Computed values

Compound; Space group; Case; Theory; Work function [eV]
Fe3CoGa (11-26) surface; No. 166; -; DFT (r2SCAN); 4.18
L1₂-ordered Pt3Ag (110) surface; -; -; DFT (r2SCAN); 5.12
Mg2PdAl3 (11-23) surface; No. 166; -; DFT (r2SCAN); 4.06
ThCr2Si2-type SrPd2Sb2; I4/mmm; (116) surface; r2SCAN+rVV10; 3.92
Ta7Ru6B8; P6/m; (10-10) surface; DFT (r2SCAN); 4.21
MgZr2Ga2 (310) surface; No. 127; -; DFT (r2SCAN); 3.93
Zr2Be2Pb; P4/mbm; (110) surface; DFT (r2SCAN); 4.24
Tb2AgZn; P4/mmm; (110) surface; r2SCAN+rVV10; 3.50
ScSe3 (101) surface; No. 11; -; r2SCAN+rVV10; 5.60
Ni2Pt3 (001) surface; No. 139; -; DFT (r2SCAN); 5.53
Cu2SnSe2S (010) surface; No. 36; -; r2SCAN+rVV10; 5.12
La2I2Cl (0001) surface; No. 166; -; r2SCAN+rVV10; 3.71